| compound | system | theory | remark | reaction enthalpy at 298 K [eV] |
|---|---|---|---|---|
| MoCl<sub>4</sub>(g) + 4 HI(g) → Mo(s) + 2 I2(g) + 4 HCl(g) | - | ωB97M(2) with measured sublimation enthalpies | the same calculation in ωB97M-V missed its lab check | 0.02 |
| overall reaction Ni(CH<sub>2</sub>CHCH<sub>2</sub>)<sub>2</sub>(g) + 6 SiH<sub>2</sub>Cl<sub>2</sub>(g) = NiSi<sub>2</sub>(s) + 4 SiHCl<sub>3</sub>(g) + 2 CH<sub>3</sub>CHCH<sub>2</sub>(g) + 3 H<sub>2</sub>(g) | - | ωB97M-V with measured sublimation enthalpies and rev-vdW-DF2's formation energy of the solid | this method missed its lab check | -3.81 |
| the reaction 1/2 [RuF5]2(g) + 5/2 H2(g) → Ru(s) + 5 HF(g) | - | ωB97M(2) with measured sublimation enthalpies | the same calculation in ωB97M-V missed its lab check | -4.51 |
| reaction Ir(Me-amd)(CO)2(g) → Ir(s) + CH3NC(CH3)NCH2(g) + 2 CO(g) + 1/2 H2(g) | Me-amd: N,N'-dimethylacetamidinate | CCSD(T) with measured sublimation enthalpies | - | 2.01 |
| reaction Rh(Me-amd)(CO)2(g) + 2 (CH3)2NNH2(g) → Rh(s) + 2 CH3NCH2(g) + 4 HCN(g) + 2 CO(g) + 11/2 H2(g) | Me-amd: N,N'-dimethylacetamidinate | ωB97M-V with measured sublimation enthalpies | this method missed its lab check | 5.67 |
| gas-to-solid reaction forming one MoSi<sub>2</sub>(s) from MoCl<sub>5</sub>(g) and 13/8 Si<sub>2</sub>H<sub>6</sub>(g), with 5/4 SiCl<sub>4</sub>(g) and 39/8 H<sub>2</sub>(g) as by-products | - | ωB97M(2) with measured sublimation enthalpies and rev-vdW-DF2's formation energy of the solid | the same calculation in ωB97M-V missed its lab check | -6.70 |
| reaction 21/10 [AlCl3]2(g) + TiI4(g) + 7/2 H2(g) → TiAl(s) + 14/5 AlCl2I(g) + 2/5 AlI3(g) + 7 HCl(g) | - | ωB97M-V with measured sublimation enthalpies and rev-vdW-DF2's formation energy of the solid | this method missed its lab check | 8.70 |
| reaction Pt(acac)2(g) + 1/3 Si3H8(g) → PtSi(s) + 2 CH3C(O)CHCCH2(g) + 1/3 H2(g) + 2 H2O(g) | acac: acetylacetonate | ωB97M(2) with measured sublimation enthalpies and rev-vdW-DF2's formation energy of the solid | the same calculation in ωB97M-V missed its lab check | 0.41 |
| the reaction 13/3 Al(C2H5)3(g) + TiBr4(g) → Al3Ti(s) + 4/3 AlBr3(g) + 13 C2H4(g) + 13/2 H2(g) | - | ωB97M-V with measured sublimation enthalpies and rev-vdW-DF2's formation energy of the solid | this method missed its lab check | 8.87 |
| reaction NiCp(NO)(g) + SiH2Cl2(g) → NiSi(s) + 2/3 CpH(g) + 1/3 C2H2(g) + CO(g) + 1/6 H2(g) + 1/2 N2(g) + 2 HCl(g) | - | ωB97M(2) with measured sublimation enthalpies and rev-vdW-DF2's formation energy of the solid | the same calculation in ωB97M-V missed its lab check | -0.09 |